crystal, system, method, mean length of the stretching bonds [Å]
α-cristobalite SiO2(101) with 4.9 single silanols per nm², "band of the antisymmetric C-H stretch of CH3 bonded to Si (6 modes per cell) at the reacting site before the step O-SiMe3* + WF6 → O-WF5* + SiMe3F (earlier: SiMe3(NMe2) binds at O-H and loses NMe2 as HNMe2), 1.6 nm² cell", rev-vdW-DF2, 1.103